Calculated properties

With rev-vdW-DF2//r²SCAN+rVV10, we obtain for the reaction Mo(NMe2)4 → C8H23MoN4* + H* (by C-H scission; Mo(NMe2)4 = tetrakis(dimethylamido)molybdenum) at a full inhibitor layer of acetylacetone (enol) (bound by Hacac → C5H7O2* + ½ H2; 2.7 per nm²), less one molecule per cell, on bare (110) face of tungsten (1.48 nm² supercell) (remark: not checked against measurements; an unconfirmed saddle) a transition-state energy (relative to the separated reactants) of -0.35 eV and a shift of the transition-state energy by the inhibitor (inhibited less uninhibited surface, each at its best site) of 3.47 eV.